| Formula | Symmetry | Case | Functional | Remark | Result | measured |
|---|---|---|---|---|---|---|
| Ba4ZnAl | #123 | - | PET-OMat-S (machine-learned potential) | - | Hill shear modulus 9.24 GPa; polycrystalline Young's modulus (Hill) 22.81 GPa; elastic modulus C11 29.79 GPa; elastic modulus C12 12.82 GPa; elastic modulus C13 7.42 GPa; elastic modulus C33 19.16 GPa | - |
| Cs2SeCl4Br2 | #139 | (001) in-plane biaxial strain of -1.5% | r2SCAN meta-GGA | - | strain energy E_s 0.960 meV/atom; average of the two in-plane principal stresses (tension taken as positive) -0.324 GPa | - |
| YScCu2Ga2 | #164 | under 6 GPa | SevenNet-0 (machine-learned potential) | - | lowest optical-branch frequency at the BZ center (negative for an imaginary mode) 86.11 1/cm | - |
| Zr3SSe5 | P3m1 | +2% biaxial strain in the (0001) plane | HSE06+D3(BJ) | - | lowest optical-branch frequency at the BZ center (negative for an imaginary mode) 27.42 1/cm | - |
| Hg4Se3Te | Amm2 | - | r2SCAN+D3(BJ)-ATM | - | enthalpy of formation -0.22 eV atom⁻¹ | - |
| PbHgSeTe | #8 | - | DFT (PBEsol) | - | Hill shear modulus 9.82 GPa; polycrystalline Young's modulus (Hill) 27.14 GPa; largest normal-mode wavenumber at the simulation cell's Brillouin-zone center 188.5 1/cm; ν_VRH 0.382; longitudinal wave velocity of the polycrystalline aggregate 2.539 km/s; aggregate shear-wave velocity V_S 1.109 km/s | - |
| MnB2 (manganese diboride) | #194 | in the WB2 lattice | HSE06 hybrid DFT | - | theoretical bandgap 0.00 eV | unstrained MnB2 (P6/mmm): band gap = 0 eV (a metal, no gap) |
| NaBO2 | Cc | - | HSE06 hybrid DFT | - | theoretical bandgap 6.03 eV | - |
| SrSb2SnO6 | #146 | +4.5% [0001] uniaxial strain | HSE12 | - | theoretical bandgap 4.73 eV | - |
| ordered TaW0.5Mo0.5P2 | #156 | - | HSE06 hybrid DFT | - | mean density of states in a window of roughly ±0.2 eV centred on E_F 0.345 states/eV per atom | - |
| HfO2 (hafnia) | #12 | - | r2SCAN meta-GGA | doubtful: two programs disagree under PBEsol | linear CTE α_avg (300 K) 1.062 10⁻⁶/K | HfO2 (phase not stated): linear thermal expansion coefficient = 5.85 10⁻⁶/K |
| SrCaZnAs2 | #36 | - | r2SCAN+D3(BJ)-ATM | - | enthalpy of formation -1.20 eV atom⁻¹ | - |
| ordered Hf0.5Ti0.5SiO4 | #21 | - | r2SCAN meta-GGA | - | lowest optical-branch frequency at the BZ center (negative for an imaginary mode) 123.9 1/cm | - |
| V3CuN | #221 | - | HSE06 hybrid DFT | - | lowest optical-branch frequency at the BZ center (negative for an imaginary mode) 187.7 1/cm | - |
| ordered Sn0.25Si0.75S2 | #81 | - | HSE06 hybrid DFT | - | theoretical bandgap 3.65 eV | - |
| HfWSe2Te2 | #156 | - | HSE06 hybrid DFT | - | mean density of states in a window of roughly ±0.2 eV centred on E_F 0.153 states/eV per atom | - |
| AuIn2Ga | R3m | - | r2SCAN meta-GGA | - | ρλ figure of merit for basal-plane transport 11.74 10⁻¹⁶ Ω m²; product of resistivity and electron mean free path along the c direction 9.715 10⁻¹⁶ Ω m² | - |
| K2CaZn2Te4 | #12 | in the K2CaCd2Te4 lattice | r2SCAN meta-GGA | - | average nearest-neighbor distance 2.939 Å; average distance from the Zn site to its 4 nearest neighbors 2.733 Å | - |
| Li6YLuSb4 | #12 | - | PET-OMAD-S (machine-learned potential) | - | K_0 45 GPa | - |
| Au2Cu2SnSb | #107 | - | r2SCAN meta-GGA | - | mass density 11.42 g/cc; average nearest-neighbor distance 2.688 Å; a-axis length 4.211 Å; c 12.49 Å; average distance from the Sb site to its 9 nearest neighbors 2.881 Å | - |
| Zr2Te3SeCl4 | #8 | +1.5% shear, axes [100] and [010] | HSE06 hybrid DFT | without LO-TO splitting | highest phonon wavenumber at q = 0 (without LO–TO splitting) 287 1/cm | - |
| Nb5WSn2 | #115 | - | DFT-LDA | doubtful: it includes the strain energy of another functional's geometry | enthalpy of formation -0.15 eV atom⁻¹ | - |
| ordered MgSe0.5Te0.5 | #156 | - | PET-OMAD-S (machine-learned potential) | - | cell volume per atom 29.6 Å3/atom | - |
| ordered Mg0.25Cd0.75S0.25Se0.75 | #160 | (0001) in-plane biaxial strain of +2% | r2SCAN meta-GGA | - | lowest optical-branch frequency at the BZ center (negative for an imaginary mode) 30.55 1/cm | - |
| LuZr3Al8 | P3m1 | - | PET-OMat-S (machine-learned potential) | - | cell volume per atom 18.1 Å3/atom | - |
| CdMgTe2 | Pmm2 | - | DFT (PBEsol) | - | enthalpy of formation -0.60 eV atom⁻¹ | - |
| ZrNbW2C2 | #6 | - | HISS | - | theoretical bandgap 0.00 eV | - |
| BaAg2Se2 | P-3m1 | - | HSE06 hybrid DFT | - | lowest optical-branch frequency at the BZ center (negative for an imaginary mode) 44.00 1/cm | - |
| ordered CuS0.25Se0.25Te0.5 | #156 | (10-10) in-plane biaxial strain of +3% | HISS+SOC | - | theoretical bandgap 0.00 eV | - |
| MgTiZn6 | #123 | - | HSE06 hybrid DFT | doubtful: it includes the strain energy of another functional's geometry | enthalpy of formation -0.07 eV atom⁻¹ | - |
| ordered Ba0.5Ca0.5ZnAg | #164 | - | HSE06 hybrid DFT | - | enthalpy of formation -0.25 eV atom⁻¹ | - |
| LiAlTe2 | P-3m1 | - | HSE06 hybrid DFT | - | m_e* 0.27 mₑ | - |